Computed values

Task: estimate the r2SCAN + SOC result for electrons in monoclinic Ca2BiF (space group No. 14) (remark: The undoped crystal's own electrons and holes change the coefficient by 10 μV/K or more up to 10¹⁸ per cm³ at 900 K, and the second set's often at heavier doping and lower temperature too. Those values hang on the gap, and on giving electrons and holes the same relaxation time. r2SCAN usually makes a gap too narrow).
Answer: 900 K Seebeck coefficient when doped to 1e+18 carriers per cubic centimeter -643 uV/K, 900 K Seebeck coefficient when doped to 1e+19 carriers per cubic centimeter -481 uV/K, 900 K Seebeck coefficient when doped to 1e+20 carriers per cubic centimeter -292 uV/K and 900 K Seebeck coefficient when doped to 1e+21 carriers per cubic centimeter -142 uV/K

Q: What does HSE06 + SOC give for holes in Ba4Ti3O10 (space group I4/mmm)?
A: The 900 K Seebeck coefficient when doped to 1e+18 carriers per cubic centimeter is 841 uV/K, the 900 K Seebeck coefficient when doped to 1e+19 carriers per cubic centimeter is 642 uV/K, the 900 K Seebeck coefficient when doped to 1e+20 carriers per cubic centimeter is 444 uV/K and the 900 K Seebeck coefficient when doped to 1e+21 carriers per cubic centimeter is 250 uV/K.

Task: estimate the r2SCAN + SOC result for holes in cubic Mg6ZrO8 (space group No. 225).
Answer: 900 K Seebeck coefficient when doped to 1e+18 carriers per cubic centimeter 875 uV/K, 900 K Seebeck coefficient when doped to 1e+19 carriers per cubic centimeter 677 uV/K, 900 K Seebeck coefficient when doped to 1e+20 carriers per cubic centimeter 478 uV/K and 900 K Seebeck coefficient when doped to 1e+21 carriers per cubic centimeter 279 uV/K

Q: What does HSE06 + SOC give for holes in cubic ordered Mg0.125Cd0.875Te (space group No. 216)?
A: The 900 K Seebeck coefficient when doped to 1e+18 carriers per cubic centimeter is 624 uV/K, the 900 K Seebeck coefficient when doped to 1e+19 carriers per cubic centimeter is 426 uV/K, the 900 K Seebeck coefficient when doped to 1e+20 carriers per cubic centimeter is 235 uV/K and the 900 K Seebeck coefficient when doped to 1e+21 carriers per cubic centimeter is 83 uV/K.